Within PET-OMat-S (machine-learned potential), trigonal In₂AgSn₂ (space group P3m1) (remark: doubtful: it relaxed to a cell whose proportions differ from the given one's by over 8%) is found to have a single-crystal elastic constant C44 of 6.64 GPa, a polycrystalline Poisson's ratio ν (Hill average) of 0.454, a speed of sound (longitudinal, polycrystalline) of 2.473 km s⁻¹, a S-wave velocity of the polycrystalline material of 0.717 km s⁻¹ and a Debye characteristic temperature from elastic data of 80.41 K. Within MACE-MPA-0 (machine-learned potential), trigonal RbLiCdO₂ (space group P3m1) (remark: without LO-TO splitting) is found to have a top zone-centre optical mode of 467 cm⁻¹. Ti3Al3Si2C4 (space group P-3m1) was studied in PBEsol, where its electronic density of states near the Fermi level (within about 0.4 eV) equals 0.273 states/eV per atom. Within PBEsol, CaMn2P2 (space group P-3m1) is found to have a cell volume per atom of 16.1 Å³ per atom. Within HISS, rhombohedral Zr₂ZnAl₃ (space group R-3m) is found to have a cell volume per atom of 17.2 Å³ per atom. trigonal ordered NaSe₀.₇₅S₀.₂₅ (space group P3m1) was studied in PBEsol, where its S-wave velocity of the polycrystalline material equals 1.986 km s⁻¹ and its Debye characteristic temperature from elastic data equals 228.7 K. Within r2SCAN+D3(BJ), epsilon-indium(II) selenide (space group P-6m2) (-3% uniaxial strain along [0001]) is found to have a cell volume per atom of 28.9 Å³ per atom. cubic K₂LiGaF₆ (space group Fm-3m) was studied in DD-r2SCANH, where its calculated bandgap equals 12.98 eV.